Simulation summary

Formula	Space group	Case	Functional	Remark	Result
IrLiRbCl₆	P3̄1m, trigonal	-	PET-OMat-S (machine-learned potential)	-	maximum zone-centre vibrational frequency of the computational cell 320.5 1/cm; total energy with respect to the P312-ordered phase 179.2 meV per atom
Al₃In₅Ba₂	P4̄m2, tetragonal	-1.5% (001) biaxial strain	DFT-PBEsol	-	theoretical band-gap energy 0.0 eV
Co₄Sc₃LaGe₂Si₂	I4mm, tetragonal	-3% (001) biaxial strain	DFT-r2SCAN	-	lattice strain Δd/d0 of the (001) planes 3.800 %
Mg3Sc2O6	R3m	-	DFT-PBEsol	without LO-TO splitting	maximum zone-center phonon frequency (no LO-TO splitting) 683 1/cm
ZnLiRbS₂	I4̄m2, tetragonal	-	DFT-r2SCAN	-	incompressibility 34 GPa
InAs	P-6m2	-	DFT-r2SCAN	doubtful: the k-mesh, or the interpolation on it, may be too coarse	average nearest-neighbour interatomic distance 3.090 Å; cell length a 3.090 Å; lattice parameter c 5.457 Å
MnTl₂FCl₃	Immm, orthorhombic	-	HISS	not the ground state	largest on-site spin moment 4.405 Bohr magnetons
Al₃In₃Se₂Te₄	Cm, monoclinic	-1% (001) biaxial strain	rev-vdW-DF2	-	energy relative to the unstrained structure 1.137 meV per atom; mean in-plane stress (negative in compression) -0.567 GPa
Fe10CoNi	P-1	-	DFT-PBEsol	-	near-Fermi-level density of states (DOS, window half-width ≈ 0.4 eV) 0.915 states/eV per atom; spin polarisation of the electronic states near the Fermi level -8.24 %; largest on-site spin moment 2.508 Bohr magnetons
In₆Te₂Se₃S	P3m1, trigonal	-	rev-vdW-DF2	-	Voigt–Reuss–Hill shear modulus 14.06 GPa; Hill-averaged Young's modulus 35.47 GPa; C11 58.53 GPa; C12 18.26 GPa; C13 12.47 GPa; C33 31.32 GPa
Al₃N₂As	Cmc2₁, orthorhombic	+1.5% (001) biaxial strain	DFT-HSE06	-	theoretical Eg^dir 2.889 eV; hole effective mass (harmonic mean over directions) 0.925 m_0; energy relative to the unstrained structure 5.913 meV per atom; mean in-plane stress (negative in compression) 4.671 GPa
C₁₇H₁₀N₅O₈Se₄	P1̄, triclinic	-	rVV10	-	ΔHf -0.1 eV atom⁻¹